Simulation summary

At the r2SCAN level, a Ga atom (bonded to 5 O; 2.76 Å from the defect) at interstitial H (charge +1; as a hydroxyl; nearest metals Ga at 2.4 Å, In at 2.7 Å, Ga at 2.8 Å, In at 2.8 Å and In at 2.8 Å) in amorphous In-Ga-Zn-O (In:Ga:Zn = 4:2:3) (remark: such values missed their lab check; a learned potential made the glass) shows a nuclear quadrupole coupling constant C_Q of ⁷¹Ga of -21.1 MHz and a quadrupole asymmetry parameter η of 0.52.
At the ωB97M-V without VV10//ωB97X-D3(BJ) level, gaseous WBr4 (name: tungsten tetrabromide) shows a dipole moment of 0.01 D.
At the ωB97M-V//ωB97X-D3(BJ) level, the gas-phase dissociation GaMe2Br⁻ → GaMeBr + CH3⁻ (remark: not checked against measurements) shows a 0 K dissociation energy of 3.62 eV.
At the PBE0-D3(BJ)/SMD//B3LYP-D4 with no outer waters level, the stepwise complex formation equilibrium [IrCl₃(H₂O)₃] + Cl⁻ ⇌ [IrCl₄(H₂O)₂]⁻ + H₂O in aqueous medium (remark: the same calculation in ωB97M-V/SMD missed its lab check; the method's mean absolute error on like measurements is 8.8 log units) shows a log K for binding at 25 °C of 8.8.
According to HSE06 ΔSCF on r2SCAN geometries, S on O's site next to a vacancy of O in α-quartz SiO2 (P3221) (charge 0, atom: Si with 2 O at 1.62 to 1.63 Å, 1 S at 2.09 Å and 1 Si at 2.39 Å, 1.3 Å from the defect) (remark: such values missed their lab check; the frozen core may make Si's shifts 10 to 20% too large) has a Si 2p core-electron binding energy shift (ΔCEBE) relative to the pristine lattice of -1.00 eV.
At the HSE06 on r2SCAN geometries level, a Zn atom (bonded to 4 O and 1 H; to 5 O without the defect; 2.19 Å from the defect) at an O vacancy holding one H (charge +1; as H on metal; the missing O was bonded to 2 In, 1 Ga and 1 Zn; nearest metals Ga at 2.0 Å, Zn at 2.2 Å, In at 2.4 Å, In at 2.6 Å and In at 2.8 Å) in amorphous In-Ga-Zn-O (In:Ga:Zn = 4:1:1) (remark: such values missed their lab check; a learned potential made the glass; the sign means little, as η is near 1) shows a ⁶⁷Zn quadrupolar coupling constant C_Q of -21.3 MHz.
At the r2SCAN level, Nᵢ in V (#229) (energetically preferred site, N with 6 neighboring V) (remark: run without spin, though r2SCAN would give the crystal moments) shows a q_Bader(N) of -1.73 e and a Bader atomic volume of nitrogen of 9.2 Å³.
According to ωB97X-D3(BJ), gaseous Ir(iPr-amd)(CO) (name: carbonyl(N,N'-diisopropylacetamidinato)iridium) has a shortest centre–ligand Ir–N bond distance of 1.980 Å, a longest Ir–N distance from the central atom to a ligand of 2.106 Å, an iridium–carbon distance (centre to ligand) of 1.826 Å, a C-Ir-N bond angle (min.) of 102 degrees, a largest ∠C–Ir–N of 166 degrees and a N–Ir–N angle of 64 degrees.
According to harmonic transition-state theory on optB88-vdW//rev-vdW-DF2, the reaction Mo(NH3)(CO)* → Mo(NH3)* + CO* on Mo/N-terminated β-Mo2N(001) (remark: the same calculation in rev-vdW-DF2 missed its lab check on barriers) has a log10 k_fwd (s⁻¹) at 200 °C of 7.8, a log10 k_fwd (s⁻¹) at 300 °C of 8.7, a log10 k_fwd (s⁻¹) at 400 °C of 9.3 and a log10 of the reverse rate coefficient in s⁻¹ per surface site at 300 °C, for unit coverages of the reacting species of 9.4.
According to rev-vdW-DF2//r2SCAN+rVV10, the etch step SF4(g) → F (on 1 Hf) + F (on 2 Hf) + SF2 (on 1 O) (SF4 breaking its S-F bond) on clean m-HfO₂(001) (surface unit cell of 1.06 nm²) (remark: not checked against measurements; the surface is metastable, as it has a lower form) has a ΔE from the separated reactants to the product of -4.42 eV.
At the transition-state theory on optB88-vdW//r2SCAN+rVV10 (no better than guessing on published processes) level, the initial uptake of bis(ethylcyclopentadienyl)ruthenium after the inhibitor thiophene (100 Pa; a full layer wherever it stays) on bare Ru(0001) surface versus a methylated amorphous SiO₂ surface used to model SiOCH, with 2.8 Si-CH₃ and 1.4 OH per nm² (p_precursor = 10 Pa) (remark: r2SCAN+rVV10 missed its lab check on sticking probabilities; first steps on ideal surfaces, not a film's selectivity; one patch of a glass that a learned potential made; the limits are for a further step that takes 1 s or no time; the slab may have a lower form; this approach missed its lab check on selectivity; uptake on Ru(0001) is rough; uptake on SiOCH may be too high) shows a lower bound on log10(r_uptake on Ru(0001) / r_uptake on SiOCH) at 150 °C of 10.6 and an upper bound on log10 of the uptake-rate ratio, Ru(0001) to SiOCH, at 150 °C of 14.3.
According to PBEsol + Boltzmann transport with a constant mean free path, Ca₃Au₄ (#148) (r2SCAN-optimized geometry) (remark: the same calculation in r2SCAN missed its lab check) has an ordinary low-field Hall coefficient RH for B ∥ a at 295 K (negative for electrons) of -1.91 ×10⁻¹⁰ m³/C, an ordinary Hall coefficient R0 in the low-field limit (T = 295 K, H ∥ c, negative for electrons) of -4.55 ×10⁻¹⁰ m³/C and an orientationally averaged weak-field ordinary Hall coefficient at 295 K of -2.79 ×10⁻¹⁰ m³/C.
According to r2SCAN, BN (F-43m) (in tension along [111], other stresses relaxed) has a B-N bond length (most elongated bond of this type) under a tensile strain of 9.5% of 1.776 Å, a B-N bond length (most elongated bond of this type) under a tensile strain of 10% of 1.793 Å, a B-N bond length (most elongated bond of this type) under a tensile strain of 10.6% of 1.817 Å, a B-N bond length (most elongated bond of this type) under a tensile strain of 11.2% of 1.843 Å and a B-N bond length (most elongated bond of this type) under a tensile strain of 12.5% of 1.937 Å.
At the HSE06 ΔSCF on r2SCAN geometries level, N on O's site next to Sb on Sn's site in rutile SnO2 (P42/mnm) (charge 0, atom: Sb with 1 N at 1.96 Å and 5 O at 2.03 Å, part of the defect) (remark: such values missed their lab check, which had only other elements) shows a Sb 3d core-level shift with respect to Sb_Sn in the +1 charge state of -0.87 eV.
According to rev-vdW-DF2//r2SCAN+rVV10, the reaction O-H* + Hf(MeCp)2Me2 → O-Hf(MeCp)2Me* + CH4 (Hf(MeCp)2Me2 = dimethylbis(methylcyclopentadienyl)hafnium) on amorphous Ta₂O₅ with 4.7 OH/nm² (1.27 nm² surface unit cell) (remark: r2SCAN+rVV10 missed its lab check on barriers; one patch of a glass that a learned potential made; the saddle covers only part of the step; the slab has a lower form) has a transition-state energy relative to the adsorbed state of 0.35 eV and a transition-state energy referenced to the reactants at infinite separation of -0.87 eV.
According to HSE06 on r2SCAN geometries, vacancy-mediated migration of molybdenum in Nb₂N (#162) (Nb-site substitutional–vacancy pair, vacancy also on the Nb site) (remark: not checked against measurements; a lower path may be missing; a hybrid on so coarse a k-mesh is unreliable in a metal; activation energies built on it missed their lab check) has a migration energy in the (001) plane of 3.29 eV and a peak energy of the highest impurity–vacancy exchange step, measured from the most strongly bound impurity–vacancy pair of 3.29 eV.
According to scalar-relativistic LDA, an isolated pair of neutral Rb and Cs atoms (lowest electronic state found, spin-unrestricted) (remark: unlike r2SCAN's) has a twice the total spin projection (2S_z) at 1.3 Å of 2.
At the HSEsol level, Zn(Ga)–Zn(Ga) in InGaZnO₄ (#10) (cations ordered, energetically most favourable configuration at each charge) (remark: not checked against measurements) shows a (0/1+) level relative to the valence band maximum of 0.02 eV, a shift per unit pressure of the (+1/0) defect level measured from the valence band edge, ET − EV of 5 meV/GPa and a pressure coefficient of the energy separation from the (+1/0) level up to the CBM of 18 meV/GPa.
According to r2SCAN+rVV10, an individual ruthenium adatom on the surface of monolayer 1T-HfS₂ has an adatom–S bond length (shortest) at the most stable site of 2.32 Å, a vertical distance above the outermost atom of the clean surface, at the minimum-energy site of 0.69 Å, a Bader charge at the lowest-energy site of 0.24 e and an unsigned Hirshfeld spin moment of the adatom in its ground-state adsorption site of 1.59 Bohr magnetons.
At the PBEsol level, a single molybdenum adatom on Ru(0001) whose surface layer is a quarter Ta (remark: the same calculation in r2SCAN+rVV10 missed its lab check on metal adatoms; the added element's arrangement is assumed) shows an adatom adsorption energy E_ads (gas-phase atom as zero, negative if bound) of -6.558 eV.
According to ωB97X-D3(BJ), gaseous PF3⁺ (doublet, cation of: phosphorus trifluoride) has a phosphorus–fluorine distance (centre to ligand) of 1.504 Å and a F–P–F angle of 109 degrees.
According to LDA, Al₀.₇₅Sc₀.₂₅N (wurtzite), Ca content 4.17% and Zr content 4.17% of cation sites (fully relaxed, single Al₃₂Sc₁₂Zr₂Ca₂N₄₈ SQS) (remark: the same calculation in r2SCAN+rVV10 missed its lab check) has a kt2 (electromechanical coupling) of 21.0 %.
At the r2SCAN level, the nearest metal to an H on metal at an O vacancy holding one H (charge +1) in amorphous Ga-Zn-O with Ga:Zn = 5:1 (remark: such values missed their lab check; a learned potential made the glass; some sites include a lasting rearrangement of the glass) shows a mean absolute ⁷¹Ga quadrupolar coupling constant C_Q over 6 sites where that atom is Ga of 20.6 MHz, a lowest absolute value of e²qQ/h (C_Q) for ⁷¹Ga among 6 such sites occupied by gallium of 12.8 MHz, a highest gallium-71 quadrupolar coupling magnitude C_Q across 6 sites where the atom is gallium of 27.6 MHz and a standard deviation (1σ) of the magnitude of the ⁷¹Ga quadrupolar coupling constant C_Q over 6 sites where that atom is Ga of 5.6 MHz.
At the transition-state theory on HSE06-D3(BJ)//r2SCAN+rVV10 level, the reaction EtOH → OEt* + H* (by O-H scission; EtOH = ethanol) on amorphous MoO3 with 4.1 OH per nm² (a model of molybdenum's native oxide) (1.46 nm² cell, gas at 10 Pa) (remark: r2SCAN+rVV10 missed its lab check on sticking probabilities; a lower path may exist; one patch of a glass that a learned potential made; with estimated vibrations) shows a decadic logarithm of the rate coefficient in s⁻¹ for reaction out of the adsorbed state at 250 °C of 1.5.
At the r2SCAN on HSE06 geometries level, N(O)–V(O) in ordered Hf₀.₅Zr₀.₅O₂ (#7) (polar orthorhombic phase, Hf and Zr in alternate (001) planes, charge 0, spin 1/2, on the O site with 1 Hf and 2 Zr at a mean 2.11 Å and the O site with 2 Hf and 2 Zr at a mean 2.19 Å, about C1 symmetry, nucleus: O with 2 Zr at 2.14 to 2.16 Å and 2 Hf at 2.14 to 2.28 Å, 2.16 Å from the atom with the most spin) (remark: in a test radical the isotropic part was over 25% off the all-electron value) shows an a_iso(¹⁷O) of -16.2 MHz and an anisotropic ¹⁷O hyperfine coupling constant b (A∥ = a + 2b) of -2.23 MHz.
At the a mean-field microkinetic model on r2SCAN+rVV10//rev-vdW-DF2 (worse than guessing on published processes) level, thermal ALD of CuAl2 on Al-terminated θ-CuAl2(001) from [CuI]3, then Al(N(CH3)2)3, then H2 (doses: 10 Pa for 2 s then 100 Pa for 10 s then 100 Pa for 10 s, with 5 s purges) (remark: this model missed its lab check; growth from the precursor alone may be false; saturation is unsure, as dense layers rebuild the surface; self-limited growth, off the film's composition) shows a net areal density of Al atoms added per cycle at 200 °C of 0.90 atoms/nm² and a net areal density of Cu atoms added per cycle at 200 °C of 11 atoms/nm².
At the PBEsol level, perovskite SrTiO₃ with 1 Ti replaced by Hf in a supercell of 4 formula units (single-domain (001) film strained to match LaNiO₃, space group P4, pseudocubic frame with a ≤ b, at 0 K and constant strain) (remark: the same calculation in r2SCAN+rVV10 missed its lab check; for one orientation of the dopants; the cell is polar, so this may be a frozen ferroelectric's response; r2SCAN+rVV10 missed a lab check of how strain shifts anatase's soft mode; omits the quantum motion that keeps real SrTiO3 non-polar) shows a polarisation response to a 1 MV/cm field normal to the film, in the more polarisable sense of 3.83 μC/cm² and an out-of-plane Wst at 1 MV/cm (softer field polarity) of 1.93 J/cm³.
According to r2SCAN+rVV10, a C atom (bonded to 3 H and O) of intact adsorbed MeOH on Mo(110), with half a layer of O in threefold hollows (2×1) (coverage 0.89 per nm²) has a C–H bond length of 1.09 Å, a C–O bond length of 1.45 Å and a vertical distance above the highest heavy atom of the adsorbate-free surface of 2.0 Å.
According to rev-vdW-DF2, surface decomposition of MoF₂* to MoF* + F* on the Si termination of Mo₃Si(110) (remark: this method puts whole depositions too far uphill) has a ΔrE for separately adsorbed species of -0.50 eV.
According to collision-limit rate theory on PBE0-D3(BJ)//ωB97X-D3(BJ), Al(CH₃)₂Cl + SiCl₂ → Al(SiCl₃)(CH₃)₂ (insertion, gas phase) (remark: the same calculation in ωB97M-V missed its lab check on rates; no saddle was found, and the real rate may be far lower; may be far slower at low pressure) has an upper-bound log₁₀[k∞(100 °C)/(cm³ molec⁻¹ s⁻¹)] of -9.5, an upper-bound log₁₀[k∞(200 °C)/(cm³ molec⁻¹ s⁻¹)] of -9.4, an upper-bound log₁₀[k∞(300 °C)/(cm³ molec⁻¹ s⁻¹)] of -9.4 and an upper-bound log₁₀[k∞(400 °C)/(cm³ molec⁻¹ s⁻¹)] of -9.4.
According to binary-encounter-Bethe (BEB) theory on Hartree-Fock orbitals with an ωB97M-V threshold, gaseous ReH (name: rhenium monohydride) (remark: not checked against measurements; Hartree-Fock's electronic state may differ from DFT's) has a total cross section for ionization by electron impact at 50 eV of 6.22 Å², a total cross section for ionization by electron impact at 70 eV of 6.19 Å², a total cross section for ionization by electron impact at 100 eV of 5.80 Å², a total cross section for ionization by electron impact at 200 eV of 4.45 Å², a total cross section for ionization by electron impact at 500 eV of 2.58 Å² and a total cross section for ionization by electron impact at 1000 eV of 1.56 Å².
At the r2SCAN on HSE06 geometries level, Scᵢ in Si (charge +1, spin 1, about C3v symmetry, nucleus: Si with 4 Si at 2.31 to 2.44 Å and 1 Sc at 2.55 Å, 2.55 Å from the atom with the most spin) (remark: the ground state is unsure; the isotropic part lacks core polarization) shows an isotropic ²⁹Si hyperfine parameter A_iso of 9.16 MHz and a b(²⁹Si) (A∥ = a + 2b) of 0.14 MHz.